Computed values

With HSE06 on r²SCAN geometries, we obtain for an In atom (bonded to 6 O; 3.49 Å from the defect) at interstitial H (charge -1; as a hydroxyl; nearest metals In at 2.6 Å, In at 2.6 Å, In at 2.8 Å, In at 2.9 Å and Zn at 2.9 Å) in amorphous In-Ga-Zn oxide (In:Ga:Zn = 10:1:1) (remark: such values missed their lab check, which had only other elements; a learned potential made the glass; metals trap two of the electrons, and in HSE06 such forms are almost never as stable as charge +1; includes a lasting rearrangement of the glass; the sign means little, as η is near 1) a quadrupole coupling C_Q of ¹¹⁵In of -146 MHz. Calculations on an In atom (bonded to 6 O; 3.44 Å from the defect) at interstitial H (charge -1; as H on metal; nearest metals In at 1.7 Å, Zn at 1.8 Å, In at 2.1 Å, In at 3.3 Å and In at 3.4 Å) in a-In-Zn-O (cation ratio In:Zn = 2:1) with DFT-r2SCAN (remark: such values missed their lab check, which had only other elements; a learned potential made the glass; usually not the lowest form at this charge) yield a quadrupole coupling C_Q of ¹¹⁵In of 136 MHz and a field-gradient asymmetry η of 0.59. With r²SCAN with semicore states, we obtain for an In atom (bonded to 5 O at 2.07 to 2.33 Å) in a-In-Zn-O (cation ratio In:Zn = 5:1) (undefected host, quenched structure no. 7) (remark: such values missed their lab check, which had only other elements; a learned potential made the glass) a quadrupole coupling C_Q of ¹¹⁵In of 163 MHz. With LAK on r²SCAN geometries, we obtain for an In atom (bonded to 5 O; 3.00 Å from the defect) at interstitial H (charge -1; as a hydroxyl; nearest metals Ga at 2.4 Å, In at 2.5 Å, In at 2.7 Å, In at 2.9 Å and In at 3.0 Å) in a-In-Ga-O (cation ratio In:Ga = 2:1) (remark: such values missed their lab check, which had only other elements; a learned potential made the glass; the structure isn't a minimum in HSE06; it may ionize in a larger cell; metals trap two of the electrons, and in HSE06 such forms are almost never as stable as charge +1) a quadrupole coupling C_Q of ¹¹⁵In of 327 MHz.